amorphous oxide with a metal composition of In:Ga:Zn = 1:3:6, O atom (neighbours Zn at 1.97 Å (which has 4 O), Zn at 2.04 Å (4 O), In at 2.09 Å (5 O), In at 2.33 Å (6 O); 2.45 Å from the defect) at an O vacancy (charge 0; the missing O was bonded to 1 Ga and 3 Zn; nearest metals Ga at 1.4 Å, Zn at 1.7 Å, Zn at 1.8 Å, Zn at 2.5 Å and Zn at 3.5 Å)
functional: LAK ΔSCF on r2SCAN geometries
remark: not checked against measurements; a learned potential made the glass
O 1s core-level shift (CLS) from the mean O binding energy in the pristine film: -0.04 eV

hydroxylated hexagonal La2O3(0001), with 10.0 OH per nm², surface O atom (bonded to 2 La, and to Ta of the adsorbate; 0.2 Å above the adsorbate-free surface's top heavy atom) beside the adsorbed product of the step O-H* + TaCl5 → O-TaCl4* + HCl, coverage 0.83 per nm²
functional: r2SCAN ΔSCF on r2SCAN+rVV10 geometries
remark: its lab check passed, but had no case like this; one of several forms of this termination; the surface is metastable, as it has a lower form; the substrate's O line converged slowly; the product may have lower forms; a little less sure, as it converged slowly
ΔE_B(O 1s) relative to the substrate line: 3.64 eV
ΔBE_final(O 1s) vs. substrate peak: 0.43 eV